| crystal | symmetry | method | energy of formation [eV per atom] |
|---|---|---|---|
| AgIr2Cu | P4/mmm | LDA | 0.44 |